Simulation summary

formula & space group & case & theory & remark & result \\
\hline
bare noncrystalline HfO$_2$ & - & MoO2Cl2 adsorbed on a full inhibitor layer of (dimethylamino)trimethylsilane (bound by SiMe3(NMe2) → SiC3H9* + C2H6N*; 0.8 per nm²), slab cell with a surface area of 1.19 nm² & transition-state theory on rev-vdW-DF2//r2SCAN+rVV10 & not checked against measurements; one patch of a glass that a learned potential made; with estimated vibrations & Arrhenius activation energy E$_a$,des for desorption of the intact molecule, T = 400 °C 1.12 eV; base-10 logarithm of the rate constant for desorption of the intact molecule in s⁻¹ at 250 °C 6.2; base-10 logarithm of the rate constant for desorption of the intact molecule in s⁻¹ at 400 °C 8.7; base-10 logarithm of the rate constant for desorption of the intact molecule in s⁻¹ at 550 °C 10.2 \\
free-standing GaS monolayer with an O adatom & - & - & r2SCAN+rVV10 & - & q at E$_F$ = E$_{VBM}$ + E$_g$/2 0.00 e \\
the gas-phase ion-pair formation e⁻ + SiMe3(Me-amd) → SiMe2(Me-amd)⁺ + CH3⁻ + e⁻ & - & Me-amd: N,N'-dimethylacetamidinato & r2SCAN-D4//ωB97X-D3(BJ) & not checked against measurements & thermodynamic threshold energy at 0 K 7.51 eV \\
wurtzite Al$_{0.67}$Sc$_{0.33}$N containing 16.7 at.% gallium relative to total cations & - & (0001) film, -2% biaxial strain, one Al$_{24}$Sc$_{16}$Ga$_8$N$_{48}$ SQS, lowest-barrier unconstrained switching path found, 48 f.u. & HSE06 on r2SCAN+rVV10 geometries & not checked against measurements & polarization reversal barrier 70.8 meV per formula unit \\
hydrogen at the coincidence-lattice interface of rhodium (111) with the titanium-terminated (111) face of TiN & - & A = 1.00 nm² per solute, coincidence lattice of 16:13 surface meshes, azimuthal rotation 13.9°, TiN strained by -0.4% and -0.4% & r2SCAN & not checked against measurements; an idealized interface, with no sites tried inside the TiN & impurity segregation energy at the preferred site with respect to an interstitial position in bulk Rh (negative = exothermic) -0.32 eV \\
first-order saddle point along the gas-phase silylation pathway from BBr$_3$ + Si$_2$H$_6$ to BBr$_2$SiH$_3$ + SiH$_3$Br & - & singlet pathway & ωB97X-D3(BJ) & - & r_Si–Br (forming bond) 2.71 Å; forming-bond Si-Br Mayer BO 0.33 \\
the gas-phase dissociative ionization e⁻ + Ru(EtCp)Me(CO)2 → Ru(EtCp)Me(CO)⁺ + CO + 2 e⁻ & - & - & ωB97M-V//ωB97X-D3(BJ) & not checked against measurements & thermodynamic threshold energy at 0 K 8.99 eV \\
IrOBr$_2$ + Br⁺ + 2e⁻ channel in the electron ionization of gas-phase IrOBr$_3$ & - & - & ωB97M-V//ωB97X-D3(BJ) & not checked against measurements & thermodynamic threshold energy at 0 K 13.29 eV \\
amorphous Al$_2$O$_3$ surface with an OH density of 7.2 nm⁻² & - & isopropoxodimethylaluminium adsorbed on a full inhibitor layer of acetic acid (bound by AcOH + OH* → C2H3O2* + H2O; 5.4 per nm²), less one molecule per cell,, slab cell with a surface area of 1.11 nm² & transition-state theory on ωB97M-V//r2SCAN+rVV10 & not checked against measurements; one patch of a glass that a learned potential made; the reference layer relaxed to a lower form; the slab has a lower form; with estimated vibrations & Arrhenius activation energy E$_a$,des for desorption of the intact molecule, T = 250 °C 1.69 eV; base-10 logarithm of the rate constant for desorption of the intact molecule in s⁻¹ at 150 °C 1.4; base-10 logarithm of the rate constant for desorption of the intact molecule in s⁻¹ at 250 °C 5.2; base-10 logarithm of the rate constant for desorption of the intact molecule in s⁻¹ at 350 °C 7.8 \\
gas-phase reaction cyclo[C(CH(CH3)2)CH2CH2CH(CH3)CH2CH] → cyclo[C(CH(CH3)2)CHCH2CH(CH3)CHCH] + H2 & - & - & rev-vdW-DF2//PBE0-D3(BJ) & the same calculation in ωB97M-V missed its lab check on main-group barriers & activation enthalpy ΔH‡ at 298 K, one step 217.9 kJ mol⁻¹ \\
gas-phase homolysis Al(C3H5) → Al + C3H5• (allyl) & - & - & CCSD(T)//ωB97X-D3(BJ) & not checked against measurements & energy required to break the bond at T = 0 K 2.66 eV \\
glassy SiO$_2$ & - & one CH4 molecule & rev-vdW-DF2 on r2SCAN+rVV10 geometries & not checked against measurements; a learned potential made the glass & median permeation barrier over 5 cells (highest point on the lowest-barrier path through the glass, relative to the free gas) 1.53 eV; median diffusion barrier over 5 cells (highest point on the lowest-barrier path through the glass, relative to the lowest-energy site) 1.73 eV \\
NH$_2$ on Cp-precovered Mo(110) (2.3 Cp/nm²) & - & lateral cell area: 1.75 nm² & RPBE//rev-vdW-DF2 & the same calculation in rev-vdW-DF2 missed its lab check on clean surfaces; the clean surface's cell may differ in width & coverage-induced change in adsorption energy from the clean surface (positive if weaker) 0.29 eV \\
ditantalum silicide & I4/mcm & ideal stoichiometry & RPBE + transition-state theory with r2SCAN vibrations & the same calculation in r2SCAN missed its lab check on diffusion in compounds; a lower path may exist & local Arrhenius slope −k$_B$ ∂ln D/∂(1/T) at 300 °C for net-transport, non-tracer D of whole formula units within the basal plane 6.09 eV; log10 D of whole formula units (D in cm²/s, net transport, not tracer) at 100 °C, perpendicular to the c axis -80.9; log10 D of whole formula units (D in cm²/s, net transport, not tracer) at 300 °C, perpendicular to the c axis -52.2; log10 D of whole formula units (D in cm²/s, net transport, not tracer) at 400 °C, perpendicular to the c axis -44.2 \\
gaseous SnH(SiH3) & - & name: hydrido(silyl)tin & r2SCAN-D4//ωB97X-D3(BJ) & not checked against measurements & vertical ionization potential 8.32 eV; IP_ad (cation rearranges during geometry optimization) 7.38 eV; EA_v 1.63 eV; electron affinity E(optimized neutral) − E(optimized anion) 1.75 eV; VDE (anion) 1.79 eV \\
one Pt atom on free-standing monolayer 1H-WSe2 with O in place of one Se of the upper face & - & - & rev-vdW-DF2 on r2SCAN+rVV10 geometries & not checked against measurements & energy barrier for penetration through the sheet from above, measured from the landing site 2.39 eV; ΔE‡ for upward passage through the sheet, relative to the landing site on the lower face 2.59 eV \\